We ran GFN1-xTB (tight binding) on a freestanding sheet of ZrSSe (in-plane strain: -1.5%, biaxial) and found that its hole mass (harmonic mean over directions) is 0.446 m_e, its energy relative to the unstrained cell is 3.963 meV/atom and its mean in-plane stress, positive in tension is -1.024 N/m.